Calculated properties

Crystal & Space group & System & Theory & Result & lab value \\
\hline
Ba2UTiTe7 & Pnma & - & r²SCAN+rVV10 & first-neighbor distance r(Ti–Te) 2.80 Å; first-neighbor distance r(Te–Te) 3.08 Å; first-neighbor distance r(U–Te) 3.13 Å; first-neighbor distance r(Ba–Te) 3.55 Å & - \\
Li3Ni3IO8 & R-3m & - & r²SCAN+U & conduction-band effective mass parallel to the ab plane 0.74 m_0; electron m* (∥ c) 0.66 m_0 & - \\
Hf6TiSb2 & P-62m & - & r2SCAN & real part ε1 of the complex permittivity for 633 nm light 4.7; imaginary permittivity ε″ at 633 nm 27 & - \\
ScPd5Zn4 & P4/mmm & - & r2SCAN & average volume per atom 14.7 Å³/atom & - \\
Pd3Au4In & Immm & - & r2SCAN & real part ε1 of the complex permittivity for 633 nm light -6.2; imaginary permittivity ε″ at 633 nm 16 & - \\
TiMn2B4 & Immm & - & r2SCAN & magnetic moment on the titanium atom -0.04 Bohr magnetons; magnetic moment on the manganese atom 2.35 Bohr magnetons & - \\
La3MnAl3Sn2 & P-62m & - & r2SCAN & worst-axis resistivity scaling figure of merit ρ0 × λ 42.2 ×10⁻¹⁶ Ω m² & - \\
CaLaAu2Zn2 & P-3m1 & - & r2SCAN & C_abs/V of a small sphere in water (400–700 nm) 27 μm²/μm³; C_abs/V of a small sphere in water (700–1350 nm) 6.1 μm²/μm³ & - \\
Pt2Cu2ZnGa2 & C2/m & - & r2SCAN & C44 51.2 GPa; C55 49.0 GPa; C66 77.2 GPa; C15 -23.4 GPa; C25 19.0 GPa; C35 2.6 GPa & - \\
TlLa5S8 & I-4 & - & r2SCAN & hull distance 10 meV atom⁻¹; cohesion energy 5.53 eV/atom; ρ 5.56 g/cm^3; ΔEf with SOC -2.277 eV/atom & TlLa5S8 (Th3P4 type, I-43d): density 5.63 g/cm³ (X-ray density) \\
La3SnO & Imm2 & - & r²SCAN+rVV10 & net magnetization 0.03 μ_B/atom & - \\
Y2TiIr4P3 & P-4m2 & 193Ir Mössbauer resonance & r2SCAN & ⟨δ⟩ relative to Ir metal 0.08 mm/s & - \\